Q: What does DFT (r2SCAN) give for platinum monoboride(0001) surface [P-3m1]?
A: The surface formation energy is 2.31 J/m2.

Q: What does r²SCAN+U give for trirutile Ta2VO6(100) surface?
A: The surface formation energy is 1.38 J/m2.

Q: What does DFT (r2SCAN) give for the (310) surface of Sr3LaO4 [Pm-3m]?
A: The surface formation energy is 0.72 J/m2.

Task: estimate the DFT (r2SCAN) result for the (210) surface of MgAl2SiN4 [Pmn21].
Answer: surface formation energy 2.34 J/m2

Q: What does r²SCAN+U give for Bi25FeO39(010) surface [P1]?
A: The surface formation energy is 0.48 J/m2.

Q: What does DFT (r2SCAN) give for Zr3Ni2AlN(110) surface [Fd-3m] (NSP calculation)?
A: The surface formation energy is 2.15 J/m2.

Task: estimate the DFT (r2SCAN) result for the (001) surface of CuZn2GaS4 [I-42m].
Answer: surface formation energy 0.77 J/m2

Task: estimate the DFT (r2SCAN) result for Ta9WGa6C2(10-10) surface [P312].
Answer: surface formation energy 2.38 J/m2

Task: estimate the DFT (r2SCAN) result for CaZn9Si2(001) surface [I41/amd].
Answer: surface formation energy 0.62 J/m2

Task: estimate the DFT (r2SCAN) result for MgGa2SnN4(111) surface [I-42m] (remark: may be polar).
Answer: surface formation energy 2.25 J/m2

Task: estimate the DFT (r2SCAN) result for copper germanium selenide(011) surface [Pnma].
Answer: surface formation energy 0.29 J/m2

Task: estimate the DFT (r2SCAN) result for Nb5TcNi2B6(001) surface [Cm] (NSP calculation).
Answer: surface formation energy 3.21 J/m2